Computed values

harmonic transition-state theory on optB88-vdW//rev-vdW-DF2 predicts that H transfer to the surface (SiH3CH3* → SiH2CH3* + H*) on the Si-terminated TaSi2(10-12) slab with a preadsorbed F layer of 15.7 atoms nm⁻² (1.53 nm² surface supercell) (remark: the same calculation in rev-vdW-DF2 missed its lab check on clean surfaces' barriers; the layer has a lower arrangement that the search missed; the surface itself rearranges; counts from the reactant's rearranged layer; the search may have missed a lower arrangement of the layer; may include a further rebuilding of the surface; any barrier to entering the layer is left out) has a common logarithm of the reaction probability per surface collision from the gas phase at 300 °C, layer blocking not included of -5.9.
DFT-r2SCAN gives a Zn atom (bonded to 4 O; 3.26 Å from the defect) at interstitial H (charge +1; as a hydroxyl; nearest metals Zn at 2.4 Å, Ga at 2.4 Å, In at 2.4 Å, Zn at 2.6 Å and In at 2.7 Å) in amorphous multicomponent oxide with In, Ga and Zn cations in a mole ratio of 2:1:3 (remark: not checked against measurements; a learned potential made the glass; includes a lasting rearrangement of the glass; without the cell's charged background, about 0.2 eV higher per unit of positive charge; with the core hole its sign may differ) a Zn 1s BE shift (initial state only) vs. mean Zn BE of the defect-free film of -0.30 eV and a Zn 1s BE shift (initial state only, same atom, defective minus pristine) of 0.05 eV.
rev-vdW-DF2 predicts that a single Al adatom on Si(111), with one F on each top Si atom (remark: the same calculation in r2SCAN+rVV10 missed its lab check on metal adatoms; an idealized termination) has an atomic adsorption energy with respect to the isolated atom (negative means binding) of -1.783 eV.
RPBE//rev-vdW-DF2 predicts that HI adsorbed on Mo(321) already carrying 6.3 I adatoms per square nanometre (1.11 nm² surface supercell) (remark: the same calculation in rev-vdW-DF2 missed its lab check on clean surfaces; an adsorbed state may be short-lived) has an energy of adsorption (negative = exothermic) of 0.22 eV and an E_ads − E_ads(clean surface), positive if weaker of 0.64 eV.
r²SCAN on HSE06 geometries gives the (Si_Hf + Sc_Hf) complex in HfO2 [#29] (charge 0, spin 1/2, about C1 symmetry, nucleus: O with 1 Si at 1.86 Å and 2 Hf at 2.09 to 2.21 Å, 2.28 Å from the atom with the most spin) (remark: a lower, rearranged state exists; the electron may be partly the host's own) a CQ(¹⁷O) of -2.85 MHz and a net spin within the atom's Voronoi cell of 0.201 electrons.
r²SCAN+rVV10 gives the reaction Si-C + HBr → Si-Br + H-C of one molecule with one Si-C bond in non-crystalline SiOCN with 11 atom % H (represented by Si40O40N18C10H14) (at one 2.03 Å bond picked for a low transition state, with the attacked Si bonded to 1 O, 1 N and 2 C, and the leaving C to 4 Si at angles of 99°, 115° and 116° to the bond, before the molecule comes) (remark: the glass is a bond-switching model) a Bader atomic charge Q of the attacked silicon centre of 2.93 e and a Bader charge of the leaving carbon of -2.69 e.
r²SCAN on r²SCAN+rVV10 geometries predicts that the reaction P=O + H2 → P(H)-OH of one molecule with one P=O bond in phosphosilicate glass with one P to eight Si (modelled as Si32P4O74) (at one 1.46 Å bond picked for a low transition state, with the attacked P bonded to 4 O, and the double bond's O to 1 P) (remark: barely checked against measurements; the glass is a bond-switching model; other bonds change too; probably about 0.2 eV too low, to judge by coupled cluster on molecules; the highest of 2 saddles) has a TS energy (relative to the isolated molecule and bare glass) of 1.72 eV and an activation barrier ΔE‡ referenced to the molecule's most stable precursor state at the bond of 1.66 eV.
HSE06//r²SCAN+rVV10 predicts that a single Si adatom on 4H-SiC(0001), with one H on each top Si atom (remark: the same calculation in r2SCAN+rVV10 missed its lab check on barriers; the adatom is metastable, as it's lower once it enters or rearranges the surface; it has partly or wholly broken a bond of the surface) has a lowest hopping diffusion barrier of 1.258 eV.
PBEsol ΔSCF on r²SCAN+rVV10 geometries predicts that a C atom (in C2H5; bonded to 3 H and C) of reacted ZnEt2 (split into C2H5Zn (on Ru) and C2H5 (on Ru)) on Ru(0001), with a quarter layer of O in hcp hollows (2×2) (coverage 0.57 per nm²) (remark: its lab check passed, but had no case like this; other products may be lower) has a C 1s core-level binding energy relative to EF (calibrated against one experimental peak) of 284.35 eV.
r²SCAN-D4//ωB97X-D3(BJ) predicts that the gas-phase dissociative ionization e⁻ + Co(CO)2(NO)(PMe3) → Co(CO)2(NO) + PMe3⁺ + 2 e⁻ (remark: not checked against measurements) has a thermodynamic threshold energy at 0 K of 9.72 eV.
DFT-PBEsol gives the band of the Si-H stretch of SiH bonded to three Si (one mode per cell) at the reacting site before the step Cl* + H* → HCl(g) (at the two atoms of one dimer (Si-Cl and Si-H)) on otherwise clean Si0.75Ge0.25(001)-2×1 (2.4 nm² supercell) a harmonic wavenumber of 2107 cm^-1.
transition-state theory on HSE06//r²SCAN+rVV10 with r²SCAN+rVV10's prefactor predicts that a single Au adatom on a MoTe2 monolayer (remark: the same calculation in r2SCAN+rVV10 missed its lab check on barriers; only a scale, as the barrier is under 3 kT) has a per-path rate constant for hopping in the lowest-barrier direction at 400 °C of 1.4e+11 s⁻¹.
LAK on r²SCAN geometries predicts that a Zn atom (bonded to 5 O; 2.84 Å from the defect) at interstitial H (charge -1; as a hydroxyl; nearest metals Ga at 2.4 Å, Zn at 2.5 Å, In at 2.6 Å, Zn at 2.8 Å and Zn at 2.8 Å) in amorphous multicomponent oxide with In, Ga and Zn cations in a mole ratio of 1:3:2 (remark: such values missed their lab check; a learned potential made the glass; metals trap two of the electrons, and in HSE06 such forms are almost never as stable as charge +1) has a C_Q(⁶⁷Zn) of -20.9 MHz.
DFT-HSE06 gives the N_S defect in zinc blende ZnS (net magnetization 1 μB (q = +2), 0 μB (q = +1)) (remark: it has rearranged away from the named sites) a transition level ε(+1/+2) measured from the VBM of 0.07 eV and a transition level ε(+1/+2) measured down from the CBM of 3.30 eV.
ωB97M-V//ωB97X-D3(BJ) gives the gas-phase conversion of InF3 to In(PH2)F2 via protonolysis by PH3 with release of HF (remark: this method missed its lab check on activation energies) an enthalpy barrier at 298 K with respect to the free reactants on the singlet potential energy surface of 9.0 kJ/mol.
r²SCAN+rVV10 predicts that one CO2 molecule on free-standing monolayer h-BN with a 13-atom hole (the three rings about one B) whose 9 rim atoms each carry one H (remark: r2SCAN+rVV10 missed its lab check on the few such cases measured) has an adsorption energy E_ads in the physisorbed state (negative when bound) of -0.247 eV and an Ea for membrane permeation (from the physisorbed state) of 0.076 eV.